According to DFT-r2SCAN, Li3Ce2ThSe6 (No. 12) has an atomic volume of 25.1 Å³ per atom.
According to DFT-r2SCAN, Sc2FeIr9 (No. 123) has an atomic volume of 14.6 Å³ per atom.